Compound & Symmetry & Theory & Electron band mass [m_e] \\
\hline
CsHgPuSe$_{3}$ & Cmcm & r2SCAN+rVV10 & 4.90 \\
YWN$_{3}$ & C2/c & r2SCAN meta-GGA & 1.80 \\
Cs$_{2}$Mg$_{2}$Te$_{3}$ & C2/m & r2SCAN+rVV10 & 0.28 \\
La2MnScS6 & P21/c & r2SCAN meta-GGA & 0.87 \\
HgInGaTe$_{4}$ & I$\bar{4}$ & r2SCAN+rVV10 & 0.13 \\
CdTaSbO6 & P-31c & r2SCAN meta-GGA & 0.47 \\
Cs$_{2}$LiRh$_{3}$F$_{12}$ & R$\bar{3}$m & r2SCAN meta-GGA & 6.70 \\
CsScTe$_{2}$ & R$\bar{3}$m & r2SCAN+rVV10 & 0.59 \\
Rb$_{4}$H$_{3}$Cl & Cmmm & r2SCAN+rVV10 & 0.75 \\
Rb$_{3}$Mg$_{2}$CdF$_{9}$ & P$\bar{3}$m1 & r2SCAN meta-GGA & 0.63 \\
KAcTiO$_{4}$ & P4/nmm & r2SCAN meta-GGA & 0.92 \\
SrLaCuGaO5 & Cm & r2SCAN meta-GGA & 1.40 \\